Computed values

| crystal | symmetry | method | remark | result |
|---|---|---|---|---|
| PaIn$_3$Pb$_2$Te$_6$ | C2/m, no. 12 | r²SCAN+rVV10 | - | formation energy relative to the convex hull 33 meV atom⁻¹; cohesive energy of the solid 3.54 eV/atom; ρ$_{calc}$ 7.08 g/cc; formation energy with SOC -0.513 eV/atom |
| ordered CaSn$_{0.5}$Ge$_{0.5}$N$_2$ | Pmn2$_1$, no. 31 | r2SCAN | - | occupation n_5s per Sn atom 1.0; normalized first moment of the occupied Sn 5s projected density of states about the VBM -7.89 eV; occupation n_5p per Sn atom 1.3; normalized first moment of the occupied Sn 5p projected density of states about the VBM -3.02 eV; occupation n_4s per Ge atom 1.0; normalized first moment of the occupied Ge 4s projected density of states about the VBM -9.98 eV |
| AlPdLu | P-62m, no. 189 | r2SCAN | metallic, and in good metals electrons carry most of the heat | K/G 3.83; v$_l$ 4.06 km/s; S-wave velocity V$_S$ 1.79 km/s; Debye sound velocity v$_D$ 2.02 km/s; Θ$_D$ 226 K; minimum lattice thermal conductivity 0.60 W/(m·K) |
| MoLu$_2$O$_6$ | I4$_1$/acd, no. 142 | r2SCAN | - | electron DOS mass m$_{de}$ 5.6 m_0; conduction band effective density of states N$_c$ at 300 K 3.3e+20 cm⁻³; energy separation to the next conduction band 0.00 eV; effective mass of holes 1.9 m_0; DOS effective mass m*$_{DOS}$ (holes) 10 m_0; hole effective density of states (Nv) at 300 K 8.2e+20 cm⁻³ |